Calculated properties

## Fe4TiZr in F-43m
r2SCAN results
Re(ε) at 633 nm: -2.4
dielectric loss factor ε″ at 633 nm wavelength: 29

## Al4Ga2IrLa in P4/mmm
r2SCAN results
Re(ε) at 633 nm: -1.2
dielectric loss factor ε″ at 633 nm wavelength: 17

## Mg3Ni2Sn3 in Cmcm
r2SCAN results
Re(ε) at 633 nm: -0.80
dielectric loss factor ε″ at 633 nm wavelength: 19

## RuCu2Zn5 in I4/mmm
r2SCAN results
Re(ε) at 633 nm: -1.2
dielectric loss factor ε″ at 633 nm wavelength: 19

## Al2In2Y3 in C2/m
r2SCAN results
Re(ε) at 633 nm: -0.31
dielectric loss factor ε″ at 633 nm wavelength: 16

## Ca3Sn4Zn2 in C2/m
r2SCAN results
Re(ε) at 633 nm: 12
dielectric loss factor ε″ at 633 nm wavelength: 25

## As2HfS2Zr in Imm2
r2SCAN results
Re(ε) at 633 nm: 16
dielectric loss factor ε″ at 633 nm wavelength: 19

## Mg3Pd4 in R-3
r2SCAN results
Re(ε) at 633 nm: -10
dielectric loss factor ε″ at 633 nm wavelength: 14